{"formula": "YScAlInN4", "sg": "#10", "case": "neutral vacant Sc site, 32-atom host supercell, chemical potentials taken from the elemental phases", "xc": "rSCAN", "remark": "doubtful: it includes the strain energy of another functional's geometry", "formation energy [eV]": 9.17}
{"formula": "Zr4AgZn", "sg": "P4/mmm", "case": "neutral Zn-on-Zr antisite (13-fold site), 24-atom cell, from the pure elements", "xc": "PBEsol", "formation energy [eV]": 0.01}
{"formula": "In3AlAs2Sb2", "sg": "P1", "case": "neutral Sb-on-In antisite (site 2 of 3), 32-atom cell, from the pure elements", "xc": "LDA", "remark": "doubtful: it includes the strain energy of another functional's geometry", "formation energy [eV]": 1.36}
{"formula": "Si5CGe4", "sg": "I-4", "case": "neutral C vacancy, 40-atom cell, from the pure elements", "xc": "LAK", "remark": "doubtful: it includes the strain energy of another functional's geometry", "formation energy [eV]": 3.09}
{"formula": "Na2AgAsS4", "sg": "I-4", "case": "neutral As interstitial, 32-atom cell, from the pure elements", "xc": "MACE-MPA-0 (machine-learned potential)", "formation energy [eV]": 0.98}
{"formula": "RuTlTeO6", "sg": "#149", "case": "neutral Ru interstitial, 27-atom host supercell, chemical potentials taken from the elemental phases", "xc": "HSE06", "remark": "doubtful: it includes the strain energy of another functional's geometry", "formation energy [eV]": 1.09}
{"formula": "Mg3Cu8In", "sg": "#8", "case": "neutral vacant Cu site (site 6 of 6), 36-atom host supercell, chemical potentials taken from the elemental phases", "xc": "BEEF-vdW", "remark": "doubtful: it includes the strain energy of another functional's geometry", "formation energy [eV]": 0.70}
{"formula": "Fe2PtAl3", "sg": "#123", "case": "neutral vacant Fe site, 24-atom host supercell, chemical potentials taken from the elemental phases", "xc": "LDA", "remark": "doubtful: it includes the strain energy of another functional's geometry", "formation energy [eV]": 1.11}